Computed values

Within PBEsol on HSE06 geometries, an O vacancy (charge 0; 0.4 Å into the Si0.5Ge0.5 from the interface; nearest its centre are Si at 1.4 Å, Si at 1.4 Å and O at 2.5 Å) in a stack of Si0.5Ge0.5(001)/SiO2 heterostructure with the Si0.5Ge0.5 epitaxially strained to Si (remark: atoms' shifts narrowly missed their lab check; one small model of the interface; the alloy is an ordered stand-in) is found to have a defect-induced initial-state Si 2p binding-energy shift averaged over 2 atoms 4.1 Å from the defect center (higher-valued of 2 site types at that distance) of 0.10 eV and a defect-induced initial-state ΔEB(Ge 2p) for one atom at a distance of 4.2 Å from the defect center of -0.02 eV.
Within r2SCAN, an O atom (bonded to 3 Ga; 2.85 Å from the defect) at an O vacancy (charge 0; the missing O was bonded to 3 Ga; nearest metals Ga at 1.4 Å, Ga at 1.7 Å, Ga at 2.1 Å, Ga at 3.1 Å and Ga at 3.6 Å) in a-In-Ga-O (cation ratio In:Ga = 1:5) (remark: such values missed their lab check; a learned potential made the glass) is found to have a C_Q (e²qQ/h) of ¹⁷O of 4.98 MHz and an EFG asymmetry parameter η of 0.30.
the reaction Nb(CH3)3Cl2* → Nb(CH3)3Cl* + Cl* on Si-terminated NbSi2(10-12) precovered with 13.7 Si per nm² (1.53 nm² cell) was studied in harmonic transition-state theory on RPBE//rev-vdW-DF2 (remark: an adsorbed state may be short-lived; a ligand has nearly left the adsorbed molecule; the layer has a lower arrangement that the search missed; the barrier may be too high, as the path starts above the reactants' lowest state; may be too fast, as any rise to the separated fragments isn't counted; the reactant is unbound in this method, so this means little), where its 200 °C forward rate constant, log10(k/s⁻¹) equals 0.0, its 300 °C forward rate constant, log10(k/s⁻¹) equals 2.0 and its 400 °C forward rate constant, log10(k/s⁻¹) equals 3.4.
the gas-phase protolysis Mo(OH)3F3 + H2O → Mo(OH)4F2 + HF was studied in transition-state theory with Eckart tunneling on PW6B95-D3(BJ)//ωB97X-D3(BJ) (remark: the same calculation in ωB97M-V missed its lab check on rates), where its log10 of the high-pressure-limit rate constant (cm³ molecule⁻¹ s⁻¹) at 100 °C equals -20.6, its log10 of the high-pressure-limit rate constant (cm³ molecule⁻¹ s⁻¹) at 200 °C equals -19.2, its log10 of the high-pressure-limit rate constant (cm³ molecule⁻¹ s⁻¹) at 300 °C equals -18.3 and its log10 of the high-pressure-limit rate constant (cm³ molecule⁻¹ s⁻¹) at 400 °C equals -17.6.
Within harmonic transition-state theory on RPBE//rev-vdW-DF2, dissociation of adsorbed HCOOH into adsorbed HCO and OH on Rh(111) with 1.3 cyclopentadienyl (Cp) per nm² already adsorbed (surface cell area 1.57 nm²) (remark: any barrier to entering the layer is left out) is found to have a log10 of the reactive uptake coefficient at 300 °C, excluding site blocking by the layer of -10.3.
Within HSE06 on r2SCAN+rVV10 geometries, wurtzite AlN with Ca on 25% of the cation sites and Ge on 25% of the cation sites (stress-free, one quasi-random Al24Ca12Ge12N48 cell, lowest unconstrained path found for polarization reversal in 48 formula units) (remark: not checked against measurements) is found to have a switching barrier Eb of 41.5 meV per formula unit.
the dissociation of adsorbed N2H4 into 2 adsorbed NH2 on Ru(0001) with 2.0 preadsorbed CH2CHCHCH2 per nm² (surface cell area 1.02 nm²) was studied in harmonic transition-state theory on rev-vdW-DF2 (remark: this method missed its lab check on clean surfaces' barriers; any barrier to entering the layer is left out), where its log10 of the reactive uptake coefficient at 300 °C, excluding site blocking by the layer equals 0.0.
Within HSE06, a vacancy of O next to a vacancy of O in InGaZnO4 (P2/m) (Ga and Zn ordered in rows, charge +1, spin 1/2, on the O site with 3 In and 1 Zn at a mean 2.12 Å and the O site with 3 In and 1 Zn at a mean 2.12 Å, about C2h symmetry, nucleus: In with 4 O at 2.17 to 2.26 Å, 3.3 Å from the atom with the most spin, mean of 2 alike) (remark: this charge is never the stable one) is found to have a quadrupolar coupling constant CQ of ¹¹⁵In of 236 MHz, an EFG asymmetry parameter η of 0.71, a spin density integrated over the atom's Voronoi cell of 0.084 electrons, a s-projected spin magnetization within the atom's PAW sphere of -0.011 electrons, an atomic p spin population ρp (PAW sphere) of 0.020 electrons and a Nd↑ − Nd↓ in the atom's PAW sphere of 0.008 electrons.
Ta on a Si site at the Σ5 (310)[001] symmetric tilt grain boundary of CaF2-type CoSi2 (solute concentration at the boundary of 1 atom/0.89 nm²) was studied in PBEsol (remark: not checked against measurements; the fracture surfaces are metastable), where its Rice-Wang change in work of separation per solute atom, solute at its most stable site on either fracture surface (negative if embrittling) equals -0.47 eV.
Within r2SCAN, Be1 O1 (P6_3mc, hexagonal) (hexagonal wurtzite, tensile loading parallel to [10-10], cell otherwise free to deform) (remark: not checked against measurements) is found to have an engineering strain corresponding to the ideal tensile strength of 13.2 %.
a-In-Ga-Zn-O (In:Ga:Zn = 2:3:1) containing an O_i defect (where the defect of charge 0 is a peroxide species, first O coordinated to Ga at 1.97 Å and In at 2.33 and 2.57 Å, second to In at 2.28 and 2.43 Å) was studied in r2SCAN (remark: a learned potential made the glass; not checked against measurements, and a related check on crystals missed; a single hole may be bound too weakly; one site in one model), where its effective two-electron correlation energy (U_eff) equals -0.46 eV.
Within r2SCAN+rVV10, CoCp2 adsorbed on hydroxylated wurtzite ZnO(0001), with 5.6 bridging OH per nm² (intact molecule, surface coverage 0.92 nm^-2) (remark: the slab has an unscreened polarization field; at best metastable, as a reacted form is lower in r2SCAN+rVV10) is found to have a nearest nonbonded approach of adsorbate H to surface Zn of 2.77 Å, a largest Co-C bond length change, adsorbed minus free molecule of 0.049 Å and a largest C-C bond length change upon adsorption of 0.025 Å.
A Zn atom (bonded to 4 O; 2.49 Å from the defect) at an O vacancy (charge 0; the missing O was bonded to 1 In and 2 Zn; nearest metals Zn at 1.2 Å, In at 1.8 Å, Zn at 2.5 Å, Zn at 3.3 Å and Zn at 3.3 Å) in amorphous InGaZnO_x (In/Ga/Zn molar ratio 2/1/3) was studied in r2SCAN (remark: such values missed their lab check; a learned potential made the glass; the sign means little, as η is near 1), where its nuclear quadrupole coupling constant C_Q of ⁶⁷Zn equals 25.5 MHz and its EFG asymmetry parameter η equals 0.90.
Al1 Rh1 (Pm-3m, cubic) (fully relaxed (110)[1-11] shear deformation) was studied in r2SCAN (remark: not checked against measurements), where its γ_eng at τ_peak equals 28 %.
Within rev-vdW-DF2, Ru(tmm)(CO)3 adsorbed on Al-terminated RuAl(100) precovered with 1.9 tmm per nm² (1.61 nm² cell, tmm: trimethylenemethane) is found to have a longest C-O bond length in the adsorbate of 1.34 Å.
anatase TiO2(001) with 7.0 O nm⁻² substituted by S, starting from the clean surface (1.28 nm² surface cell) was studied in r2SCAN+rVV10 (remark: the starting surface has a lower form), where its number of broken back bonds per cell equals 0.
Ge-O bond breaking by H3PO4(aq) in a cluster model of germanium (Ge(GeH3)3-OH) (3 added explicit waters, c(etchant) = 1 mol/L, along the associative path) was studied in r2SCAN-D4/SMD//B3LYP-D4 (remark: this method missed its lab check; rough, as its top isn't a saddle), where its per-bond log10 TST rate (rate in s⁻¹) for 1 M etchant at T = 25 °C equals 3.7.
A surface O atom (bonded to 4 Al; 2.6 Å below the adsorbate-free surface's top heavy atom; one of 2 alike) beside reacted GaMe3 (split into C2H6Ga (on O) and CH3 (on Al)) on clean surface of Al2O3 in the amorphous phase (surface concentration Γ = 0.90 nm⁻²) was studied in PBEsol ΔSCF on r2SCAN+rVV10 geometries (remark: its lab check passed, but had no case like this; one small patch, and a learned potential made the glass; other products may be lower), where its O 1s core ionization energy (relative to the vacuum level of the surface with no adsorbate, calibrated using one experimental peak) equals 537.15 eV and its ΔBE(O 1s) vs. the substrate peak equals 0.26 eV.
Within HSE06, the B–H complex (B_Al–H_i) in Al1 N1 (charge 0, spin 1/2, about Cs symmetry, nucleus: N with 1 B at 1.60 Å and 3 Al at 1.92 to 1.93 Å, 1.6 Å from the atom with the most spin, mean of 2 alike) (remark: this charge is never the stable one) is found to have an atomic p spin population ρp (PAW sphere) of 0.017 electrons.
Pd at the C position in 4H-SiC (P6_3mc, hexagonal) (4H polytype, C(h) site, q = 0, defect concentration 1×10²⁰ cm⁻³) was studied in HSE06 (partly with r2SCAN force constants) + T-matrix and Boltzmann transport (remark: the same calculation in r2SCAN missed its lab check; from a small supercell, whose images affect the defect strongly), where its ⟨τph-def⁻¹⟩ at 2 THz equals 2.2 ns⁻¹, its ⟨τph-def⁻¹⟩ at 3 THz equals 96 ns⁻¹, its ⟨τph-def⁻¹⟩ at 4 THz equals 240 ns⁻¹, its ⟨τph-def⁻¹⟩ at 6 THz equals 81 ns⁻¹, its ⟨τph-def⁻¹⟩ at 8 THz equals 120 ns⁻¹ and its ⟨τph-def⁻¹⟩ at 12 THz equals 140 ns⁻¹.
Within r2SCAN-D4//ωB97X-D3(BJ), the gas-phase dissociative ionization e⁻ + NbF5(NCMe) → NbF5 + MeCN⁺ + 2 e⁻ (NCMe: acetonitrile) (remark: not checked against measurements) is found to have a reaction threshold energy from thermochemistry at 0 K of 12.52 eV.
the aqueous cleavage of the Si-Si bond of SiH3-SiH3 (a cluster model of silicon) by water (no further explicit waters, etchant at 1 mol/L, direct path with no adduct) was studied in DLPNO-CCSD(T)/CBS//B3LYP-D4 plus ωB97M-V/SMD solvation (remark: this method missed its lab check; the change with temperature is unreliable), where its log₁₀(k_TST/s⁻¹) per bond (pure H₂O, 80 °C) equals -15.4 and its log₁₀(k_TST/s⁻¹) per bond (pure H₂O, 160 °C) equals -10.9.
Within r2SCAN ΔSCF on r2SCAN+rVV10 geometries, a B atom (bonded to 3 H, and to O of the surface) of intact adsorbed BH3 on hydroxylated monoclinic HfO2(-111), with 2.3 terminal OH and 2.3 bridging OH per nm² (coverage 0.76 per nm²) (remark: its lab check passed, but had no case like this) is found to have a B 1s core ionization energy (relative to the vacuum level of the surface with no adsorbate, calibrated using one experimental peak) of 194.63 eV.
interstitial H in amorphous In-Sn-Zn oxide (In:Sn:Zn = 1:1:1) (mean over samples) was studied in HISS (remark: a learned potential made the glass; not checked against measurements; some of its traps are shallow in r2SCAN, and may ionise in a larger cell), where its thermodynamic (+1/-1) level measured downwards from the conduction band minimum, with the site optimized separately for each charge state equals -0.46 eV.